First-principles data

| crystal | method | remark | barrier height Φ<sub>Bn</sub> [eV] | barrier height Φ<sub>Bp</sub> [eV] |
|---|---|---|---|---|
| ReSi on Ge(001) | r²SCAN with HSE06 band edges | - | 0.71 | -0.06 |
| Sc(10-10)/1L h-BN | r²SCAN+rVV10 with HSE06 band edges | - | 1.599 | 4.022 |
| Pt(110)/1L PtTe<sub>2</sub> | r²SCAN+rVV10 with HSE06 band edges | this method failed a lab check: a barrier's change between two contacts, against spectra | 1.033 | -0.382 |
| Si(100) with a PdSb overlayer | r²SCAN with HSE06 band edges | this method failed its lab check | 0.60 | 0.52 |